DFT results

Calculations on PbHfO3 (lead hafnate) (space group Cm, no. 8) with DFT (PBE) yield a mean radius of the first coordination shell around the lead site of 2.628 Å.
With DFT (PBE), we obtain for Pb6SSe2Te3 (space group C2, no. 5) (remark: doubtful: the result may have an error that comes from the set-up or the analysis) a mean radius of the first coordination shell around the lead site of 3.129 Å.
Calculations on Pb2SeCTe5 (space group P3m1, no. 156) (constrained to the Sn2SeCTe5 lattice) with rev-vdW-DF2 (remark: doubtful: the result may have an error that comes from the set-up or the analysis) yield a mean radius of the first coordination shell around the lead site of 3.140 Å.
Calculations on Pb2GeSiO8 (space group I-4) with DFT (r2SCAN) (remark: doubtful: the result may have an error that comes from the set-up or the analysis) yield a mean radius of the first coordination shell around the lead site of 2.248 Å.
Calculations on ordered PbGeS0.5Se0.5Te (space group Pm, no. 6) with rev-vdW-DF2 yield a mean radius of the first coordination shell around the lead site of 3.289 Å.
With DFT (r2SCAN), we obtain for Pb3Zr2O7 (space group I4/mmm) (remark: doubtful: the result may have an error that comes from the set-up or the analysis) a mean radius of the first coordination shell around the lead site of 2.836 Å.
Calculations on GePb3C6 (space group Cm, no. 8) with DFT (PBE) yield a mean radius of the first coordination shell around the lead site of 2.601 Å.
Calculations on Pb4S2SeTe (space group Pm) with rev-vdW-DF2 yield a mean radius of the first coordination shell around the lead site of 2.956 Å.